Compound, System, Theory, Remark, Log10 of the uptake rate on Mo(110) over that on bare HfO2 (250 °C), Log10 of the uptake rate on Mo(110) over that on bare HfO2 (400 °C)
bare Mo(110) versus bare amorphous HfO2, "initial uptake of MoO2Cl2 with no inhibitor, precursor at 10 Pa", transition-state theory on optB88-vdW//r2SCAN+rVV10 (no better than guessing on published processes), "r2SCAN+rVV10 missed its lab check on sticking probabilities; first steps on ideal surfaces, not a film's selectivity; one patch of a glass that a learned potential made; this approach missed its lab check on selectivity; uptake on Mo(110) may be too high; uptake on bare HfO2 may be too high", 0.0, 0.0